Computed values

| Formula | Case | Theory | Remark | Eigenvalue of A(²⁹Si) closest to zero [MHz] | Middle principal silicon-29 HFC value by magnitude [MHz] | ²⁹Si A-tensor eigenvalue of greatest magnitude [MHz] |
|---|---|---|---|---|---|---|
| diamond cubic Si | Au_Si–Cr_i pair, charge +1, spin 1, about C3v symmetry, nucleus: Si with 4 Si at 2.34 to 2.41 Å and 1 Cr at 2.50 Å, 2.5 Å from the atom with the most spin, mean of 3 alike | DFT-HSE06 | may be spin-contaminated; the isotropic part lacks core polarization | 16.3 | 20.4 | 26.1 |